First-principles data

RuCp2 adsorbate on the bare Cu(100) surface, coverage 0.99 per nm², intact
functional: r2SCAN+rVV10
shortest bond from adsorbate C to surface Cu: 2.67 angstrom

pyrrole adsorbed on bare Cu2O(111), coverage 0.81 per nm², intact
functional: r2SCAN+rVV10
remark: the surface is metastable, as it has a lower form
shortest bond from adsorbate C to surface Cu: 2.10 angstrom
shortest N-H···O hydrogen bond length, from adsorbate H to acceptor O: 2.00 angstrom
largest change in C–C bond distance upon adsorption: 0.037 angstrom
largest change in N-H bond length on adsorption: 0.016 angstrom